BiDyTe3 (space group R3m), (0001) facet by r²SCAN+rVV10 -> surface energy 0.2 J/m²
La6Ir2Pt (space group P-31m), (10-11) surface by DFT-PBEsol -> surface energy 0.8 J/m²
Ca7Sb3O2 (space group I4/mmm), (001) surface by DFT-r2SCAN -> surface energy 0.5 J/m²
O32Sn7TaW8 (space group P1), (110) facet by DFT-r2SCAN -> surface energy 0.5 J/m²
AgSSc2 (space group Cmcm), (010) facet by DFT-r2SCAN -> surface energy 0.8 J/m²
AsHf (space group Cmcm), (170) facet by DFT-r2SCAN -> surface energy 1.4 J/m²
B4La2O9 (space group P-1), (10-1) facet by DFT-r2SCAN -> surface energy 0.8 J/m²
AgGaMgTe3 (space group I-42d), (105) facet by DFT-r2SCAN (remark: perhaps lowered by a distortion) -> surface energy 0.3 J/m²
V6IrAl (space group Pm-3), (211) surface by DFT-r2SCAN -> surface energy 3.0 J/m²
B4ScTi (space group P6/mmm), (11-24) facet by DFT-r2SCAN -> surface energy 3.1 J/m²
AuCaIn (space group Pnma), (100) facet by r²SCAN+rVV10 -> surface energy 1.1 J/m²
C4NbZr4 (space group I4/m), (001) facet by DFT-r2SCAN -> surface energy 1.7 J/m²